The reaction Hf-O + H2O → Hf-OH + H-O of one molecule with one Hf-O bond in a-HfO2 (at one 1.92 Å bond picked for a low transition state and for a low product, with the attacked Hf bonded to 7 O, and the leaving O to 2 Hf at an angle of 113° to the bond, in the product) was studied in r2SCAN+rVV10 (remark: a learned potential made the glass; other bonds change too; the attacked bond doesn't fully break), where its attacked-Hf Bader charge equals 2.66 e, its Bader charge of the leaving oxygen equals -1.31 e, its atoms-in-molecules (AIM) net charge of the molecule's oxygen equals -1.33 e and its Bader charge of the transferred hydrogen equals 0.66 e.
Within r2SCAN+rVV10, the reaction Hf-O + H2O → Hf-OH + H-O of one molecule with one Hf-O bond in a-Hf2Si2O5N2 (at one 2.11 Å bond picked as typical, with the attacked Hf bonded to 4 O and 2 N, and the leaving O to 1 Si and 2 Hf at angles of 97° and 100° to the bond, in the product) (remark: a learned potential made the glass; other bonds change too; the attacked bond doesn't fully break) is found to have an attacked-Hf Bader charge of 2.54 e, a Bader charge of the leaving oxygen of -1.47 e, an atoms-in-molecules (AIM) net charge of the molecule's oxygen of -1.33 e and a Bader charge of the transferred hydrogen of 0.68 e.